DFT results

Hf<sub>2</sub>Cr<sub>4</sub>Ge<sub>3</sub>C<sub>3</sub> in C2/c was studied in r2SCAN, where its hafnium 5d occupation number per atom equals 3.0, its chromium 3d occupation number per atom equals 5.0, its mean energy of the filled chromium 3d states measured from the Fermi level equals -2.79 eV, its germanium 4s occupation number per atom equals 1.4, its mean energy of the filled germanium 4s states measured from the Fermi level equals -9.29 eV and its germanium 4p occupation number per atom equals 2.9.
Within r²SCAN+rVV10, SrMg2BiSb in P3m1 is found to have an antimony 5p occupation number per atom of 5.0 and a centre of gravity of the occupied Sb 5p states with respect to the top of the valence band of -1.99 eV.
TaNb<sub>4</sub>Ga<sub>3</sub> in I4/mcm was studied in r2SCAN, where its gallium 4p occupation number per atom equals 2.3 and its mean energy of the filled gallium 4p states measured from the Fermi level equals -2.69 eV.
Ba<sub>4</sub>SnP in P4/mmm was studied in r2SCAN, where its phosphorus 3p occupation number per atom equals 4.9 and its mean energy of the filled phosphorus 3p states measured from the Fermi level equals -2.38 eV.
Ti<sub>2</sub>CoPd<sub>9</sub> in P4/mmm was studied in r2SCAN, where its titanium 3d occupation number per atom equals 2.6, its mean energy of the filled titanium 3d states measured from the Fermi level equals -2.55 eV, its cobalt 3d occupation number per atom equals 7.5, its mean energy of the filled cobalt 3d states measured from the Fermi level equals -2.81 eV, its palladium 4d occupation number per atom equals 9.3 and its mean energy of the filled palladium 4d states measured from the Fermi level equals -3.01 eV.
Hf<sub>2</sub>In<sub>4</sub>Ga in P4/mbm was studied in r2SCAN, where its hafnium 5d occupation number per atom equals 3.2, its mean energy of the filled hafnium 5d states measured from the Fermi level equals -1.98 eV, its indium 5s occupation number per atom equals 1.0, its mean energy of the filled indium 5s states measured from the Fermi level equals -5.80 eV, its indium 5p occupation number per atom equals 2.0 and its mean energy of the filled indium 5p states measured from the Fermi level equals -3.11 eV.
Within r2SCAN, Na<sub>5</sub>Er<sub>4</sub>Si<sub>4</sub>O<sub>16</sub>F in I-4 is found to have a fluorine 2p occupation number per atom of 5.6 and a centre of gravity of the occupied F 2p states with respect to the top of the valence band of -3.30 eV.
LaRh<sub>2</sub>As in Cmcm was studied in r2SCAN, where its lanthanum 5d occupation number per atom equals 2.0, its mean energy of the filled lanthanum 5d states measured from the Fermi level equals -2.85 eV, its lanthanum 4f occupation number per atom equals 0.2, its mean energy of the filled lanthanum 4f states measured from the Fermi level equals -2.00 eV, its rhodium 4d occupation number per atom equals 8.3 and its mean energy of the filled rhodium 4d states measured from the Fermi level equals -2.81 eV.